{"formula": "α-cristobalite SiO₂(101) surface with 2.4 OSi(CH3)3 and 2.4 OH groups per nm²", "case": "C atom (in a molecule with no bond to the surface; bonded to 3 H and N; one of 4 alike) of intact adsorbed Hf(NEtMe)4, surface concentration Γ = 0.61 nm⁻²", "xc": "r²SCAN ΔSCF on r²SCAN+rVV10 geometries", "remark": "its lab check passed, but had no case like this; one of several forms of this termination", "C 1s binding energy (referenced to the vacuum level of the adsorbate-free surface, calibrated to one measured line) [eV]": 289.93}
{"formula": "pristine W(110)", "case": "C atom (bonded to H, 2 C and Ru; one of 2 alike) of intact adsorbed tricarbonyl(1,3-cyclohexadiene)ruthenium, surface concentration Γ = 0.88 nm⁻²", "xc": "r²SCAN ΔSCF on r²SCAN+rVV10 geometries", "remark": "its lab check passed, but had no case like this; partly dissociated, with a bond stretched by over 18%", "C 1s binding energy (referenced to the Fermi level, calibrated to one measured line) [eV]": 284.17}